Simulation summary

| crystal | system | functional | remark | result |
|---|---|---|---|---|
| β-Si3N4(0001) surface with 6.0 NH2 groups and 6.0 NH groups per nm² | etch step (*N)2(*NH)SiBr + H2O(g) → (*N)2(*NH)Si(OH) + HBr(g) (H2O replacing Br), A_cell = 1.50 nm² | r2SCAN+rVV10 | this method missed its lab check on barriers; the saddle may be that of another motion | activation energy from the adsorbed state 1.51 eV; relative TS energy (separated reactants = 0) 0.96 eV; backward activation energy Ea,b (adsorbed products as reference) 1.42 eV |
| gas-phase reaction [Sr(OMe)2]2 → 2 Sr(OMe)2 | - | a collision-limit estimate on CCSD(T)//PBE0-D3(BJ) | not checked against measurements | upper limit of log10 k∞ (k∞ in s⁻¹) at 400 °C -0.2 |
| adsorbed SiH2Cl2 on Si-terminated Mo3Si(110) carrying 7.4 pre-adsorbed Br per nm² | slab cell with a surface area of 1.35 nm² | RPBE//rev-vdW-DF2 | the same calculation in rev-vdW-DF2 missed its lab check on clean surfaces; an adsorbed state may be short-lived; it binds differently on the clean surface | ΔΔE_ads vs. clean surface (positive = weaker binding) 1.04 eV |
| clean C54-TiSi2(001) | Cl atom (bonded to Ta) of intact adsorbed TaCl5, adsorbed at an areal density of 0.64/nm² | RPBE ΔSCF on r2SCAN+rVV10 geometries | not checked against measurements; the thin slab distorts; the surface is metastable, as it has a lower form; at best metastable, as a reacted form is lower; a charge-transfer final state, so the main line may lie higher | ΔEB(Cl 2p3/2) + Φ(adsorbate-free surface), relative to the average over 5 Cl bonded to Ta in gaseous TaCl5 -4.73 eV |
| the reaction H2O* → OH* + H* on Ru(10-15) precovered with 0.6 cymene per nm² | 1.69 nm² cell, cymene: p-cymene | RPBE//rev-vdW-DF2 | the search may have missed a lower arrangement of the layer; any barrier to entering the layer is left out | saddle-point energy with respect to the gaseous reactant 0.62 eV |
| gaseous SnCp(OH) | name: (cyclopentadienyl)(hydroxo)tin | binary-encounter-Bethe (BEB) theory on G0W0 levels//ωB97X-D3(BJ) | this method missed its lab check | peak electron-impact total ionization cross section (TICS) 18.7 Å² |
| GaN(10-10) with one OH on each top Ga and one H on each top N, after 4.1 OH per nm² are replaced by Cl | 0.99 nm² slab cell | r2SCAN+rVV10 | - | mean net atomic charge (Bader) of added Cl with 1 Ga neighbors -0.62 e; d_Cl-Ga (avg.), added Cl bound to 1 Ga 2.169 Å |
| Si2H6* dissociation to SiH3SiH2* + H* on the Co/Si termination of CoSi(100), Cp-precovered at 1.9 nm⁻² | slab cell with a surface area of 1.56 nm² | r2SCAN+rVV10//rev-vdW-DF2 | the same calculation in rev-vdW-DF2 missed its lab check on clean surfaces' barriers; it may split as it lands; the slab's lower magnetic state isn't used | activation barrier relative to the adsorbed reactant 0.18 eV |